1. parallel two-layer GaSe with the top layer sliding from BccB to CaaC over an AbbA bottom layer, vertical pressure Pz = 4 GPa, site labels in bottom-up order, uppercase anions: r2SCAN+rVV10 (remark: not checked against measurements) a (fixed at the monolayer value) 3.751 angstrom, change in the electrostatic potential offset (upper vacuum plateau minus lower) 88.4 mV, switchable 2D polarization (half the absolute change in out-of-plane dipole moment per unit area) 0.391 pC/m, activation energy for interlayer sliding 46.86 meV per unit cell, sliding energy barrier per unit area 3.846 meV/Å^2, monolayer 2D elastic constant C11 84.3 N/m
2. bilayer of GaSe-type Ga2SeTe (Te-Ga-Ga-Se from the bottom) on ZrSe2 sliding from AbC AccA to AbC BaaB stacking, registry given bottom first, anions in caps, strained to a shared lattice constant a: r2SCAN+rVV10 (remark: not checked against measurements) lattice parameter a 3.854 angstrom, biaxial strain in the ZrSe2 layer 1.65 %, biaxial strain of the GaSe-type Ga2SeTe (Te-Ga-Ga-Se from the bottom) layer -1.54 %, magnitude of the electrostatic potential step across a lone GaSe-type Ga2SeTe layer on this lattice 0.336 V
3. AlInSSe2 in a single α-In2Se3-type layer with bottom-up stacking Se, Al, S, In, Se, relaxed from a polar start, tetrahedral metal below and octahedral metal above: DFT (LDA) (remark: not checked against measurements) lattice parameter a 3.832 angstrom, vertical centre-to-centre distance between the highest and lowest atoms 6.21 angstrom, vertical position of the middle anion relative to the mean of the two metal heights (positive up) 0.281 angstrom, out-of-plane 2D polarisation (positive upwards) -13.43 pC/m, electrostatic potential step ΔV (upper minus lower vacuum) -1.516 V
4. interlayer sliding transition AbC AbC → AbC BcA in parallel bilayer MgI2, site order: bottom to top, uppercase = anion: optB86b-vdW (remark: not checked against measurements) a (fixed at the monolayer value) 4.146 angstrom
5. bilayer of α-In2Se3-type In2S3 (fourfold side down) on α-In2Se3-type In2S3 (fourfold side up) sliding from AcBbA BcCaB to AcBbA CaAbC stacking, in-plane lattice strained -4% along both axes, site letters run upward, cations lowercase and anions uppercase: DFT (LDA) (remark: not checked against measurements; a layer's own planes slip at some shifts, so it may keep its form only by symmetry) a (fixed at the monolayer value for the given strain) 3.672 angstrom, change in the electrostatic potential offset (upper vacuum plateau minus lower) 16.1 mV, switchable 2D polarization (half the absolute change in out-of-plane dipole moment per unit area) 0.071 pC/m, peak shear stress between the layers 305 MPa
6. single quintuple layer of AlInS3 in the α-In2Se3 type with S-Al-S-In-S atomic sheets from the bottom, relaxed from a polar start, tetrahedral metal below and octahedral metal above: DFT (LDA) (remark: not checked against measurements; another form is lower than the polar one) lattice parameter a 3.702 angstrom, vertical centre-to-centre distance between the highest and lowest atoms 6.02 angstrom, vertical position of the middle anion relative to the mean of the two metal heights (positive up) 0.254 angstrom, out-of-plane 2D polarisation (positive upwards) -16.21 pC/m, electrostatic potential step ΔV (upper minus lower vacuum) -1.831 V
7. a bilayer of GaSe-type GaInS2 (S-In-Ga-S from the bottom) on GaSe sliding from AbbA BaaB to AbbA CbbC stacking, sites lettered from the bottom, anions in capitals, strained to a common lattice: r2SCAN+rVV10 (remark: not checked against measurements) lattice parameter a 3.731 angstrom, biaxial strain in the GaSe layer -0.54 %, biaxial strain of the GaSe-type GaInS2 (S-In-Ga-S from the bottom) layer 0.57 %, magnitude of the electrostatic potential step across a lone GaSe-type GaInS2 layer on this lattice 0.378 V, change in the electrostatic potential offset (upper vacuum plateau minus lower) 13.2 mV, switchable 2D polarization (half the absolute change in out-of-plane dipole moment per unit area) 0.058 pC/m
8. MoSSe (Se-Mo-S upward) sliding atop MoSSe (S-Mo-Se upward) from AbA BcB to AbA CaC stacking, vertical pressure Pz = 1 GPa, site labels in bottom-up order, uppercase anions: DFT (LDA) (remark: not checked against measurements) a (fixed at the monolayer value) 3.182 angstrom, change in the electrostatic potential offset (upper vacuum plateau minus lower) 128.4 mV, switchable 2D polarization (half the absolute change in out-of-plane dipole moment per unit area) 0.569 pC/m, activation energy for interlayer sliding 24.96 meV per unit cell, sliding energy barrier per unit area 2.847 meV/Å^2, peak shear stress between the layers 789 MPa
9. AlGaS2Se in a single α-In2Se3-type layer with bottom-up stacking S, Al, Se, Ga, S, relaxed from a polar start, tetrahedral metal below and octahedral metal above: DFT (r2SCAN) (remark: not checked against measurements; another form is lower than the polar one) lattice parameter a 3.648 angstrom, vertical centre-to-centre distance between the highest and lowest atoms 6.05 angstrom, vertical position of the middle anion relative to the mean of the two metal heights (positive up) 0.313 angstrom, out-of-plane 2D polarisation (positive upwards) -15.25 pC/m, electrostatic potential step ΔV (upper minus lower vacuum) -1.723 V
10. a bilayer of HfSSe (S-Hf-Se from the bottom) on HfSSe (Se-Hf-S from the bottom) sliding from AcB CbA to AcB AcB stacking, sites lettered from the bottom, anions in capitals: r2SCAN+rVV10 (remark: not checked against measurements) a (fixed at the monolayer value) 3.687 angstrom, absolute vacuum-level offset across a lone HfSSe layer on this lattice 0.055 V, interlayer binding energy (in AcB AcB stacking) 17.01 meV/Å², sliding barrier (out of AcB AcB stacking) 24.45 meV per unit cell, sliding barrier per area (out of AcB AcB stacking) 2.077 meV/Å², sliding barrier (out of AcB CbA stacking) 4.79 meV per unit cell
11. parallel bilayer of CdI2-type CaBr2 sliding from AbC AbC to AbC BcA stacking, site order: bottom to top, uppercase = anion: rev-vdW-DF2 (remark: not checked against measurements) a (fixed at the monolayer value) 4.216 angstrom
12. a bilayer of PtSSe (Se-Pt-S from the bottom) on PtSe2 sliding from AbC AbC to AbC BcA stacking, sites lettered from the bottom, anions in capitals, strained to a common lattice: optB86b-vdW (remark: not checked against measurements) lattice parameter a 3.666 angstrom, change in the electrostatic potential offset (upper vacuum plateau minus lower) -14.3 mV, switchable 2D polarization (half the absolute change in out-of-plane dipole moment per unit area) 0.063 pC/m
13. antiparallel bilayer of H-WTe2 sliding from AbA BaB to AbA CbC stacking, site order: bottom to top, uppercase = anion: r2SCAN+rVV10 a (fixed at the monolayer value) 3.541 angstrom
14. monolayer CuInP2Se6 in the CuInP2S6 structure, εxx = εyy = +4%, relaxed from a polar configuration, dipole along +z: r2SCAN+rVV10 (remark: not checked against measurements) lattice parameter a 6.672 angstrom, vertical centre-to-centre distance between the highest and lowest atoms 3.46 angstrom, out-of-plane 2D polarisation (positive upwards) 3.33 pC/m, electrostatic potential step ΔV (upper minus lower vacuum) 0.376 V, average in-plane 2D stress (tensile positive) 2.69 N/m